First-principles data

Q: What does r2SCAN with semicore states give for an O atom (bonded to 1 In, 1 Ga and 1 Zn at 1.84 to 2.09 Å) in amorphous InGaZnO₄ with a low mass density of 5.24 g cm⁻³ (non-defective cell, melt-quench realization 7) (remark: such values missed their lab check; a learned potential made the glass)?
A: The ¹⁷O quadrupole coupling C_Q (eQV_zz/h) is 5.72 MHz.

Task: estimate the HSE06 on r2SCAN geometries result for an O atom (bonded to 2 In and 1 Zn; 3.08 Å from the defect) at interstitial H (charge -1; as H on metal; nearest metals In at 1.8 Å, In at 2.0 Å, Ga at 2.8 Å, Zn at 3.3 Å and Zn at 3.4 Å) in a-In–Ga–Zn–O with cation ratio In:Ga:Zn = 4:2:3 (remark: such values missed their lab check; a learned potential made the glass; usually not the lowest form at this charge; includes a lasting rearrangement of the glass).
Answer: ¹⁷O quadrupole coupling C_Q (eQV_zz/h) 4.96 MHz